Crystal  System  Functional  Remark  Thermochemical threshold energy at 0 K [eV]
gas-phase ion-pair formation e⁻ + SiF3(dmae) → SiF2(dmae)⁺ + F⁻ + e⁻  dmae: 2-dimethylaminoethoxo  r²SCAN-D4//ωB97X-D3(BJ)  not checked against measurements  8.34
gas-phase dissociative electron attachment e⁻ + SnMe2(OMe)2 → SnMe2(OMe) + OCH3⁻  -  B2GP-PLYP-D3(BJ)//ωB97X-D3(BJ)  not checked against measurements  1.98
gas-phase dissociative ionization e⁻ + AlCl(SMe) → Al(SMe)⁺ + Cl + 2 e⁻  -  B2GP-PLYP-D3(BJ)//ωB97X-D3(BJ)  not checked against measurements  11.47
the gas-phase dissociative ionization e⁻ + SbH2Me → SbHMe + H⁺ + 2 e⁻  -  ωB97M-V//ωB97X-D3(BJ)  not checked against measurements  16.23